First-principles data

[HSE06 with r2SCAN's spin-orbit shift] vertical W0.75Mo0.25Te2/ZrS2 heterostructure of monolayers (remark: unreliable, as it has next to no gap): theoretical band gap E_g of ZrS2 = 1.981 eV, theoretical band gap E_g of W0.75Mo0.25Te2 = 1.223 eV
[HSE06 with r2SCAN's spin-orbit shift] vertical SnS/ZrSeS heterostructure of monolayers: theoretical band gap E_g of ZrSeS = 1.376 eV, theoretical band gap E_g of SnS = 2.126 eV
[HSE06 with r2SCAN's spin-orbit shift] vertical SnS/PbFI heterostructure of monolayers: theoretical band gap E_g of PbFI = 2.774 eV, theoretical band gap E_g of SnS = 2.126 eV
[HSE06 with r2SCAN's spin-orbit shift] ZrS3 on WSi2N4: theoretical band gap E_g of WSi2N4 = 2.730 eV, theoretical band gap E_g of ZrS3 = 2.013 eV
[HSE06 with r2SCAN's spin-orbit shift] vertical InSe/WTeS heterostructure of monolayers: theoretical band gap E_g of WTeS = 1.649 eV, theoretical band gap E_g of InSe = 2.388 eV
[HSE06 with r2SCAN's spin-orbit shift] vertical MoSe2/GaS heterostructure of monolayers: theoretical band gap E_g of GaS = 3.297 eV, theoretical band gap E_g of MoSe2 = 1.795 eV
[HSE06 with r2SCAN's spin-orbit shift] vertical BiOBr/GaS heterostructure of monolayers: theoretical band gap E_g of GaS = 3.297 eV, theoretical band gap E_g of BiOBr = 3.083 eV
[HSE06 with r2SCAN's spin-orbit shift] WSi2N4 on WSeS: theoretical band gap E_g of WSeS = 1.904 eV, theoretical band gap E_g of WSi2N4 = 2.730 eV
[HSE06 with r2SCAN's spin-orbit shift] vertical PtSeTe/W0.75Mo0.25S2 heterostructure of monolayers: theoretical band gap E_g of W0.75Mo0.25S2 = 2.048 eV, theoretical band gap E_g of PtSeTe = 1.131 eV
[HSE06 with r2SCAN's spin-orbit shift] vertical PdSe2/MoTeS heterostructure of monolayers: theoretical band gap E_g of MoTeS = 1.490 eV, theoretical band gap E_g of PdSe2 = 2.252 eV
[HSE06 with r2SCAN's spin-orbit shift] vertical WSSe/WSe2 heterostructure of monolayers: theoretical band gap E_g of WSe2 = 1.720 eV, theoretical band gap E_g of WSSe = 1.904 eV
[HSE06 with r2SCAN's spin-orbit shift] vertical WS2/PdSe2 heterostructure of monolayers: theoretical band gap E_g of PdSe2 = 2.252 eV, theoretical band gap E_g of WS2 = 2.044 eV
[HSE06 with r2SCAN's spin-orbit shift] vertical SnS2/HfNCl heterostructure of monolayers: theoretical band gap E_g of HfNCl = 3.373 eV, theoretical band gap E_g of SnS2 = 2.457 eV
[HSE06 with r2SCAN's spin-orbit shift] vertical BiOBr/MoTe2 heterostructure of monolayers: theoretical band gap E_g of MoTe2 = 1.367 eV, theoretical band gap E_g of BiOBr = 3.083 eV
[HSE06 with r2SCAN's spin-orbit shift] vertical ZrNCl/phosphorene heterostructure of monolayers: theoretical band gap E_g of phosphorene = 1.554 eV, theoretical band gap E_g of ZrNCl = 2.881 eV
[HSE06 with r2SCAN's spin-orbit shift] vertical MoS2/W0.25Mo0.75Se2 heterostructure of monolayers: theoretical band gap E_g of W0.25Mo0.75Se2 = 1.776 eV, theoretical band gap E_g of MoS2 = 2.074 eV
[HSE06 with r2SCAN's spin-orbit shift] PtSeS on ZrNI: theoretical band gap E_g of ZrNI = 1.168 eV, theoretical band gap E_g of PtSeS = 2.111 eV
[HSE06 with r2SCAN's spin-orbit shift] MoSeTe on WSeS: theoretical band gap E_g of WSeS = 1.904 eV, theoretical band gap E_g of MoSeTe = 1.592 eV
[HSE06 with r2SCAN's spin-orbit shift] vertical W0.75Mo0.25Te2/PtSTe heterostructure of monolayers: theoretical band gap E_g of PtSTe = 1.230 eV, theoretical band gap E_g of W0.75Mo0.25Te2 = 1.223 eV
[HSE06 with r2SCAN's spin-orbit shift] vertical MoSi2N4/GeS heterostructure of monolayers: theoretical band gap E_g of GeS = 2.380 eV, theoretical band gap E_g of MoSi2N4 = 2.396 eV
[HSE06 with r2SCAN's spin-orbit shift] HfSe3 on SnS2: theoretical band gap E_g of SnS2 = 2.457 eV, theoretical band gap E_g of HfSe3 = 1.053 eV
[HSE06 with r2SCAN's spin-orbit shift] vertical MoO3/MoSe2 heterostructure of monolayers (remark: unreliable, as it has next to no gap): theoretical band gap E_g of MoSe2 = 1.795 eV, theoretical band gap E_g of MoO3 = 3.037 eV
[HSE06 with r2SCAN's spin-orbit shift] vertical TeO2/HfNBr heterostructure of monolayers: theoretical band gap E_g of HfNBr = 2.972 eV, theoretical band gap E_g of TeO2 = 3.665 eV
[HSE06 with r2SCAN's spin-orbit shift] vertical PtS2/HfSSe heterostructure of monolayers: theoretical band gap E_g of HfSSe = 1.411 eV, theoretical band gap E_g of PtS2 = 2.621 eV
[HSE06 with r2SCAN's spin-orbit shift] vertical W0.75Mo0.25Se2/MoSeS heterostructure of monolayers: theoretical band gap E_g of MoSeS = 1.938 eV, theoretical band gap E_g of W0.75Mo0.25Se2 = 1.741 eV
[HSE06 with r2SCAN's spin-orbit shift] vertical In2Se3-oct/HfS3 heterostructure of monolayers: theoretical band gap E_g of HfS3 = 1.937 eV, theoretical band gap E_g of In2Se3-oct = 1.504 eV
[HSE06 with r2SCAN's spin-orbit shift] vertical TeO2/MgAl2Se4 heterostructure of monolayers: theoretical band gap E_g of MgAl2Se4 = 2.101 eV, theoretical band gap E_g of TeO2 = 3.665 eV
[HSE06 with r2SCAN's spin-orbit shift] vertical In2Se3-tet/GeI2 heterostructure of monolayers: theoretical band gap E_g of GeI2 = 2.665 eV, theoretical band gap E_g of In2Se3-tet = 1.504 eV
[HSE06 with r2SCAN's spin-orbit shift] vertical MoSTe/PtSe2 heterostructure of monolayers: theoretical band gap E_g of PtSe2 = 1.741 eV, theoretical band gap E_g of MoSTe = 1.490 eV
[HSE06 with r2SCAN's spin-orbit shift] vertical W0.25Mo0.75Te2/PtSTe heterostructure of monolayers: theoretical band gap E_g of PtSTe = 1.230 eV, theoretical band gap E_g of W0.25Mo0.75Te2 = 1.328 eV
[HSE06 with r2SCAN's spin-orbit shift] vertical MoTeS/GaS heterostructure of monolayers: theoretical band gap E_g of GaS = 3.297 eV, theoretical band gap E_g of MoTeS = 1.490 eV
[HSE06 with r2SCAN's spin-orbit shift] vertical WSeTe/PtSeTe heterostructure of monolayers: theoretical band gap E_g of PtSeTe = 1.131 eV, theoretical band gap E_g of WSeTe = 1.493 eV